r2SCAN+rVV10 gives the reaction Al(PMe3)2* + 3 F* → Al vacancy + AlF3(PMe3)2(g) at a top Al atom (originally bonded to 6 F) on six-coordinate site of α-AlF3(01-12) (simulation cell with a 1.92 nm² cross-section parallel to the surface) (remark: not checked against measurements; a state may be metastable) an energy change on desorption of the etch product of 4.57 eV.
PBE0-D3(BJ)/SMD//B3LYP-D4 gives the aqueous cleavage of the Si-C bond of SiF3-C≡CH (a cluster model of a low-k film, as made or after a plasma) by OH⁻ (with 3 extra explicit water molecules and 1 M etchant, via an associative route) (remark: this method missed its lab check; the change with temperature is unreliable) a log10(k_Eyring/s⁻¹) per bond at 80 °C with 1 mol/L etchant of 0.3.
r2SCAN+rVV10 gives antipolar orthorhombic (Pbca) ZrO2 with La on 12.5% of the cation sites and compensating vacancies on 3.12% of the O sites (clamped to the polar phase's (111) plane at -2% biaxial strain, in its own lowest orientation, one quasi-random Zr28La4O62 cell) an ECN(La) of 7.2, an average bond length lav of La of 2.418 Å, an ECN(Zr) of 6.6, an average bond length lav of Zr of 2.138 Å, an ECN(O) of 3.3 and an average bond length lav of O of 2.152 Å.
r2SCAN ΔSCF on r2SCAN+rVV10 geometries gives an O atom (in O2Ru; bonded to Ru, and to 3 W of the surface) of reacted RuO4 (split into O2Ru (on W) and 2 × O (on W)) on (110) surface of tungsten with a 2×1 superstructure of oxygen in threefold hollows at half-monolayer coverage (0.88 nm⁻² coverage) (remark: not checked against measurements; other products may be lower) a BE(O 1s) + Φ(adsorbate-free surface) − BE(O 1s, O bonded to Ru in RuO4 gas) of -3.63 eV, an O 1s BE shift, initial-state part (adsorbate-free surface WF added, reference: O bonded to Ru in gas-phase RuO4) of -0.82 eV and an electronic relaxation part of the work-function-corrected oxygen 1s XPS shift vs. O attached to Ru in RuO4 vapour (Φ of the adsorbate-free surface added) of -2.81 eV.
rev-vdW-DF2 gives an ordered monolayer of the phosphonic acid C4H11O3P (R-PO(OH)2 → RPO3H* + ½ H2, R = butyl) on clean Ti(0001) (remark: not checked against measurements; r2SCAN+rVV10's magnetism here may be an artefact; a small difference, which magnifies errors; at one density or more, without spin, though the layer may be magnetic) a differential reaction energy per molecule from 3.85 to 4.49 molecules/nm² (negative = favorable) of -4.4 eV.
r2SCAN+rVV10 predicts that the band of the antisymmetric Mo-O stretch of O bonded to Mo (one mode per cell) at the reacting site before the step O-H* + O-MoO2Cl* → (O)2MoO2* + HCl (earlier: MoO2Cl2 binds at O-H and loses Cl as HCl) on amorphous InGaZnO4 with 6.9 OH per nm² (1.2 nm² cell) (remark: such values missed their lab check in r2SCAN+rVV10; one small patch, and a learned potential made the glass) has a harm. freq. of 936 cm⁻¹ and a harmonic vibrational frequency upon H-to-D isotopic substitution of 933 cm⁻¹.
r2SCAN gives the O atom (of those within 4 Å) whose 1s level changes most at an O vacancy (charge +2) in amorphous In-Zn oxide (In:Zn = 1:3) (remark: such values missed their lab check; a learned potential made the glass; some sites include a lasting rearrangement of the glass) a mean absolute value of C_Q(O-17) over the 8 sites bonded to 4 Zn of 3.01 MHz.
RPBE on r2SCAN geometries predicts that dissolved Fe in MoC (space group P-6m2) (rich limits set by the pure elements or spontaneous vacancies, ignoring other compounds) (remark: the same calculation in r2SCAN missed its lab check; this route is in doubt) has an equilibrium activation energy for diffusion by the C vacancy mechanism, relative to its most stable site (Mo-rich limit) of 5.96 eV and an equilibrium activation energy for diffusion by the C vacancy mechanism, relative to its most stable site (C-rich limit) of 7.06 eV.
ωB97M-V/SMD//B3LYP-D4 predicts that the cleavage of the Si–F bond in Si(OH)3-F by aqueous H3PO4 (with 3 extra explicit water molecules and 1 M etchant, via an associative route) (remark: this method missed its lab check) has a Gibbs free energy of the intermediate (adduct) relative to the separated reactants at 25 °C of 22.7 kJ mol⁻¹.
RPBE gives a 3-atom Zn cluster on Ru(0001), with a full layer of H in fcc hollows (lowest form found, unreacted with the surface) (remark: the same calculation in r2SCAN+rVV10 missed its lab check) an E_f/atom, referenced to the bulk metal of 0.47 eV and an Eb = (E_slab + n E_atom − E_cluster/slab)/n of 0.27 eV.
LAK on r2SCAN geometries gives heavily gallium-doped InP (F-43m, 1.2×10²¹ dopant atoms/cm³ on 6.25% of the indium sites) (periodically arranged neutral impurities, cell dimensions from r2SCAN+rVV10 for the undoped crystal, no spin-orbit interaction) (remark: not checked against measurements) a ΔE_VBM (doped minus undoped, host cores aligned) of -0.013 eV, a spectral weight retained by the valence band edge of 99 %, a VBM weight on Ga of 1.1 %, a CBM shift upon doping, with host-core alignment of -0.061 eV, an unfolded spectral weight of the conduction band minimum of 99 % and a Ga-projected weight of the conduction-band edge of 3.7 %.
binary-encounter-Bethe (BEB) theory on G0W0 levels//ωB97X-D3(BJ) predicts that gaseous Mo(CO)(PF3) (name: carbonyl(trifluorophosphine)molybdenum) (remark: not checked against measurements; a ground state's spin is unsure) has a total ionization cross section at an incident electron energy of 8 eV of 0.121 Å², a total ionization cross section at an incident electron energy of 10 eV of 1.18 Å², a total ionization cross section at an incident electron energy of 12 eV of 2.22 Å², a total ionization cross section at an incident electron energy of 15 eV of 3.67 Å², a total ionization cross section at an incident electron energy of 20 eV of 6.62 Å² and a total ionization cross section at an incident electron energy of 30 eV of 11.1 Å².
harmonic transition-state theory on optB88-vdW//rev-vdW-DF2 predicts that the reaction MoH(NH3)Cp2* → Mo(NH3)Cp2* + H* on Mo/N-terminated β-Mo2N(001) (remark: the same calculation in rev-vdW-DF2 missed its lab check on barriers; an adsorbate's ring lies on the surface, and has nearly left its metal) has a log₁₀ of the forward rate constant kf (s⁻¹) at 200 °C of 11.5, a log₁₀ of the forward rate constant kf (s⁻¹) at 300 °C of 11.9, a log₁₀ of the forward rate constant kf (s⁻¹) at 400 °C of 12.1 and a log10 of the backward rate constant in site⁻¹ s⁻¹ at 300 °C and unit coverages of 11.1.
LDA on rescaled PBEsol geometries gives the Ru impurity on the (111) surface of Rh (space group Fm-3m) (substitutional Ru in the Rh edge row of a close-packed step (type B, triangular microfacet), Ru–Ru spacing 8.0 Å along the step, unreconstructed vicinal (332) with 12.3 Å terraces) an atomic magnetic moment of ruthenium of 0.0 μB.
r2SCAN predicts that a gallium–hafnium defect pair (GaAl–HfAl) in wurtzite AlN (space group P63mc) (charge state -1) (remark: such values missed their lab check) has a N 1s EB(defective) − EB(pristine) in the initial-state picture for an atom 5.7 Å from the defect centre of -0.61 eV.
r2SCAN gives a Ga atom (bonded to 5 O at 1.84 to 2.12 Å) in amorphous multicomponent oxide with In, Ga and Zn cations in a mole ratio of 1:4:1 (pristine, quenched model 6) (remark: such values missed their lab check; a learned potential made the glass; the sign means little, as η is near 1) a ⁷¹Ga NMR quadrupolar coupling parameter C_Q of 16.0 MHz and an electric-field-gradient (EFG) asymmetry η of 0.96.
r2SCAN predicts that ZnTe (space group F-43m) (tensile axis ∥ [110], all other σij = 0) has a volume strain εV in tension at ε = 30% of 5.9 % and a volume strain εV in tension at ε = 32.5% of 5.7 %.
PBEsol gives antipolar orthorhombic (Pbca) HfO2 co-doped with 3.12 cat.% Mg and 3.12 cat.% W (fully relaxed Hf30MgWO64 supercell, one special quasi-random structure) (remark: not checked against measurements) a short lattice constant of the pseudocubic cell of 4.984 Å, an intermediate pseudocubic lattice constant of 5.042 Å and a pseudocubic long-axis length of 5.208 Å.
HSE06 on r2SCAN geometries gives an In atom (bonded to 6 O; 3.68 Å from the defect) at an O vacancy holding one H (charge -1; as H on metal; the missing O was bonded to 3 In; nearest metals In at 1.8 Å, In at 2.2 Å, In at 2.2 Å, In at 2.9 Å and In at 3.6 Å) in amorphous multicomponent oxide with In, Ga and Zn cations in a mole ratio of 10:1:1 (remark: such values missed their lab check, which had only other elements; a learned potential made the glass; it may ionize in a larger cell; metals trap two of the electrons, and in HSE06 such forms are almost never as stable as charge +1) a quadrupole coupling constant C_Q of ¹¹⁵In of -237 MHz.
RPBE//rev-vdW-DF2 gives the reaction AlH3* + CuI* → AlH3I* + Cu* on Al/Cu-terminated θ-CuAl2(101) (remark: further bonds break past the saddle) a transition-state energy relative to the separately adsorbed reactants of 0.32 eV.
r2SCAN+rVV10 gives the ligand transfer F* + HBr → Br* + HF, which hands Br to a top Si atom (originally bonded to 3 N and 1 F) on (0001)-oriented β-Si3N4 with a mixed surface termination of F (6.0 per nm²) and NH (6.0 per nm²) (simulation cell with a 1.50 nm² cross-section parallel to the surface) a Br-Si distance of the newly formed bond in the product of 2.25 Å.
r2SCAN+rVV10 predicts that OH on Se's site in free-standing monolayer SnSe (puckered) has a stable charge state at midgap Fermi level of 1 e.
rev-vdW-DF2 predicts that adsorbed SiF3I on ZrSi2(021) (axes c < a < b) with Si termination (remark: this method missed its lab check) has an E_ads (negative if bound) of -0.41 eV and a formation energy with HF(g), SiH4(g), HI(g) and H2(g) as reference species of -4.83 eV.
optB88-vdW//rev-vdW-DF2 gives the reaction H2* → 2 H* on Ni/Si-terminated NiSi(111) precovered with 6.9 Cl per nm² (1.16 nm² of surface per periodic cell) (remark: the same calculation in rev-vdW-DF2 missed its lab check on clean surfaces' barriers; the layer rearranges into a higher form than its reference, and a lower one may exist; DFT didn't follow the whole path) an Ea of the reverse step, with the products adsorbed apart as the reference of 0.55 eV.
RPBE on rescaled r2SCAN geometries predicts that P bound to the Si vacancy in RhSi (space group Pnma) (remark: not checked against measurements; the lowest interstitial has a host atom off its site, which may take a high barrier to reach; in the undisturbed crystal it would dissolve less, bind to vacancies more strongly and perhaps move faster) has a log₁₀(N_vac/N_host) for a trapped P fraction of 0.5 at T = 100 °C of -67.9, a log₁₀(N_vac/N_host) for a trapped P fraction of 0.5 at T = 400 °C of -37.5 and a log₁₀(N_vac/N_host) for a trapped P fraction of 0.5 at T = 800 °C of -23.4.
ωB97M-V/SMD//B3LYP-D4 with no outer waters and a literature proton hydration energy gives the aqueous half-reaction [PtCl(OH)3(H2O)2] + 2 e⁻ ⇌ [PtCl(OH)3]²⁻ + 2 H2O (remark: this method missed its lab check; the method's mean absolute error on like measurements is 0.49 V) a standard half-cell reduction potential versus SHE of 0.67 V.
HSE06 predicts that Au on In's site in In3AlAs4 (space group P-43m) (an ordered alloy) (remark: spin-orbit coupling matters here, and is left out; less sure for a partly filled d or f shell) has a (-/0) CTL above the VBM of 0.55 eV and a (-/0) CTL below the CBM of 0.49 eV.
rev-vdW-DF2 predicts that the reaction Ir(C2H4)2(acac)* → Ir(C2H4)2* + acac* on Ir(111) precovered with 11.2 Al per nm² (1.61 nm² cell, acac: acetylacetonate) (remark: this method missed its lab check on clean surfaces' barriers; the surface itself rearranges; an adsorbed state may be short-lived; the search may have missed a lower arrangement of the layer; DFT didn't follow the whole path) has a forward activation barrier from the adsorbed reactant of 0.33 eV.
HSE06 on r2SCAN geometries predicts that a Zn atom (bonded to 4 O; 3.72 Å from the defect) at interstitial H (charge +1; as a hydroxyl; nearest metals In at 2.6 Å, Zn at 2.7 Å, In at 2.8 Å, Zn at 2.9 Å and In at 3.0 Å) in amorphous In-Ga-Zn oxide (In:Ga:Zn = 1:2:1) (remark: such values missed their lab check; a learned potential made the glass) has a ⁶⁷Zn C_Q of 21.2 MHz.
HISS predicts that Zn_In near the a-HfO2/a-In2O3 interface (depth in a-In2O3 = 3.1 Å, relative to interface 1) (remark: one site in one model; includes a wider rearrangement of the stack; involves a charge at which the stack's own anions bond to each other; the same calculation in HSE06 missed its lab check) has a thermodynamic transition level ε(+1/-1) relative to the valence band maximum of amorphous In2O3 of 1.89 eV.
transition-state theory on rev-vdW-DF2//r2SCAN+rVV10 predicts that the ligand transfer F* + AlCl(CH3)2 → CH3* + AlFCl(CH3), which hands CH3 to a top Zr atom (originally bonded to 5 F and 3 O; already with 2 CH3 in place of as many F) on fluorinated monoclinic ZrO2(-111), with 18.0 F per nm² (1.33 nm² cell) (remark: r2SCAN+rVV10 missed its lab check on barriers; a higher saddle may lie on the way; a surface atom is also pulled from its site; the barrier may be largely the molecule's release from another site; the products lie above the transition state; the starting surface has a lower form; the surface is metastable, as it has a lower form) has a log10(rate/s⁻¹) per free site, from the gas at 1 Torr and 150 °C of -4.4, a log10(rate/s⁻¹) per free site, from the gas at 1 Torr and 250 °C of -3.7, a log10(rate/s⁻¹) per free site, from the gas at 1 Torr and 350 °C of -3.2, a log10 of the unimolecular rate constant in s⁻¹ at 150 °C, adsorbed state to transition state of -4.0, a log10 of the unimolecular rate constant in s⁻¹ at 250 °C, adsorbed state to transition state of -0.9 and a log10 of the unimolecular rate constant in s⁻¹ at 350 °C, adsorbed state to transition state of 1.2.
r2SCAN gives a CuInP2S6-type monolayer of CuAlP2Se6 (relaxed from a polar start, dipole pointing up) (remark: not checked against measurements; another form is lower than the polar one) a theoretical energy band gap of 1.74 eV.